Simulation summary

formula; symmetry; case; functional; remark; result; measured
tetragonal As4 Ta5(110); I4/m, no. 87; 20.8 Å thin film; DFT (r2SCAN); doubtful: it includes the strain energy of another functional's geometry; surface energy 1.1 J/m2; -
trigonal Ba3 Nb2 O15 Sr2 Ta2; P3m1, no. 156; neutral oxygen vacancy (site 1 of 5), simulation box of 24 atoms; DFT (PBEsol); -; "mean outward shift of the defect site's first shell of neighbours 0.227 Å; largest shift of a host atom 0.268 Å"; -
tetragonal LaI2 (lanthanum diiodide); I4/mmm, no. 139; two-dimensional crystal, layer number N = 1; PBE+D3(BJ); -; density of states within about 0.2 eV of the Fermi level 0.375 states/eV per atom; -
wurtzite cadmium telluride(10-10); P63mc, no. 186; 8.1 Å thin film; DFT (PBE); -; electron affinity 4.0 eV; CdTe (zinc blende, F-43m): electron affinity 4.28 eV (300 K)